Tl3Y3HfS8 (thallium yttrium hafnium sulfide) (R-3m, #166)
functional: r2SCAN+rVV10
average atomic basin volume of thallium from Bader analysis: 30.2 Å3
average atomic basin volume of yttrium from Bader analysis: 14.4 Å3
average atomic basin volume of hafnium from Bader analysis: 12.5 Å3
average atomic basin volume of sulfur from Bader analysis: 30.3 Å3

intermetallic Sc6CuAu5 (Cmmm, #65)
functional: DFT (r2SCAN)
average atomic basin volume of scandium from Bader analysis: 11.1 Å3
average atomic basin volume of copper from Bader analysis: 20.7 Å3
average atomic basin volume of gold from Bader analysis: 28.2 Å3

intermetallic Cr2FeRh9 (P4/mmm, #123)
functional: DFT (r2SCAN)
average atomic basin volume of chromium from Bader analysis: 9.6 Å3
average atomic basin volume of iron from Bader analysis: 9.9 Å3
average atomic basin volume of rhodium from Bader analysis: 14.8 Å3

intermetallic CaAu2In5 (Immm, #71)
functional: DFT (r2SCAN)
average atomic basin volume of calcium from Bader analysis: 16.2 Å3
average atomic basin volume of gold from Bader analysis: 28.8 Å3
average atomic basin volume of indium from Bader analysis: 23.7 Å3

Nd7VO4Se8 (Pbam, #55)
functional: DFT (r2SCAN)
average atomic basin volume of neodymium from Bader analysis: 18.7 Å3
average atomic basin volume of vanadium from Bader analysis: 10.0 Å3
average atomic basin volume of oxygen from Bader analysis: 13.0 Å3
average atomic basin volume of selenium from Bader analysis: 33.1 Å3

BaAg2SiTe2S2 (C2)
functional: r2SCAN+rVV10
average atomic basin volume of silver from Bader analysis: 22.3 Å3
average atomic basin volume of barium from Bader analysis: 27.9 Å3
average atomic basin volume of silicon from Bader analysis: 9.8 Å3
average atomic basin volume of tellurium from Bader analysis: 37.9 Å3
average atomic basin volume of sulfur from Bader analysis: 28.5 Å3

SrLaAsS (R3m)
functional: r2SCAN+rVV10
average atomic basin volume of strontium from Bader analysis: 19.6 Å3
average atomic basin volume of lanthanum from Bader analysis: 22.6 Å3
average atomic basin volume of arsenic from Bader analysis: 38.5 Å3
average atomic basin volume of sulfur from Bader analysis: 34.1 Å3

intermetallic VIrAl2 (Fm-3m, #225)
functional: DFT (r2SCAN)
average atomic basin volume of vanadium from Bader analysis: 12.2 Å3
average atomic basin volume of iridium from Bader analysis: 31.4 Å3
average atomic basin volume of aluminum from Bader analysis: 6.1 Å3